gaseous AlF2Cl⁻, doublet, anion of: chlorodifluoroaluminium
functional: ωB97X-D3(BJ)
Al-F distance (center to ligand): 1.702 Å
Al-Cl distance: 2.213 Å
smallest Cl-Al-F angle: 107 degrees
largest Cl-Al-F angle: 108 degrees
F-Al-F angle: 109 degrees

post-reactive complex for WOF4 + AlCl3 → WOClF3 + AlCl2F (ligand exchange, gas phase), spin-zero state
functional: ωB97X-V
Al-F distance (bond that the reaction forms): 1.76 Å
Al-F Mayer bond order (bond that the reaction forms): 0.74